Computed values

Within QSGW, AlIn$_{3}$Si$_{2}$S$_{2}$ (No. 5) is found to have a calculated band gap of 1.83 eV.

In$_{4}$Bi$_{3}$SbS$_{12}$ (No. 6) was studied in r2SCAN+D3(BJ)-ATM, where its calculated band gap equals 1.70 eV.

LaCoPoO$_{6}$ (No. 149) (+3% (0001) biaxial strain) was studied in r2SCAN, where its calculated band gap equals 1.05 eV.

LaAl$_{2}$Sb (No. 123) was studied in HSE12s, where its calculated band gap equals 0.00 eV.